DFT results

| compound | symmetry | case | method | remark | highest zone-center phonon frequency [cm-1] |
|---|---|---|---|---|---|
| tantalum selenide (TaSe2) | R-3m | +2% biaxial strain parallel to (0001) | HSE06+D3(BJ) | without LO-TO splitting | 278 |
| CsNaPH | P3m1 | - | WC | without LO-TO splitting | 2138 |